DFT results

[HSE06] intermetallic Ti₂NbSn (No. 131), substitutional Ge impurity at the Sn site, 1 in 8: density of states within about 0.4 eV of the Fermi energy = 0.898 states/eV per atom